Calculated properties

[r2SCAN] AlB in R3m: unscreened plasma energy of free electrons = 8.45 eV, least unscreened plasma energy over polarisations = 7.99 eV, plasmonic quality −ε1/ε2 at 633 nm = 1.1, sunlight absorbed by an opaque piece = 21 %, daylight through a 10 nm film = 15 %, width of hyperbolic range = 0.03 eV
[r2SCAN+U shifted to the HSE06 gap] WCr4F12 in I4/mmm: refractive index at 589 nm (across c) = 1.55, refractive index at 589 nm (along c) = 1.56
[r2SCAN] VRh3Ge2 in Imma: electrons per atom (filled shells, V 3d) = 3.8, band centre from the Fermi level (filled shells, V 3d) = -1.62 eV, electrons per atom (filled shells, Rh 4d) = 8.4, band centre from the Fermi level (filled shells, Rh 4d) = -3.09 eV, electrons per atom (filled shells, Ge 4s) = 1.4, band centre from the Fermi level (filled shells, Ge 4s) = -9.80 eV
[r2SCAN+rVV10] Bi2AuIrBa in P21/m: formation energy = -0.46 eV/atom
[r2SCAN] Mg2HfSn in P4/mmm: bulk modulus = 76 GPa
[r2SCAN] AlAgPd14 in Amm2: volume = 15.0 Å³/atom
[r2SCAN shifted to the HSE06 gap] SmNdO2Se in P3m1: refractive index at long wavelengths = 2.26, electronic permittivity = 5.09, refractive index at 589 nm = 2.33, birefringence at long wavelengths = 0.035, birefringence at 589 nm = 0.035, Abbe number = 22
[r2SCAN] InAuNb4 in Cmmm: interband ε2 (3 eV) = 20, interband ε2 (5 eV) = 12